B2GP-PLYP-D3(BJ)//ωB97X-D3(BJ) predicts that the gas-phase dissociative ionization e⁻ + TaO(OH)(OtBu)2 → TaO(OtBu)2 + OH⁺ + 2 e⁻ (remark: not checked against measurements) has a thermochemical threshold Eth(0 K) of 18.46 eV.

B2GP-PLYP-D3(BJ)//ωB97X-D3(BJ) gives the gas-phase dissociative ionization e⁻ + MnCp(CO)2(NCMe) → MnCp(CO)(NCMe)⁺ + CO + 2 e⁻ (NCMe: acetonitrile) (remark: not checked against measurements; a ground state's spin is unsure) a thermochemical threshold Eth(0 K) of 7.99 eV.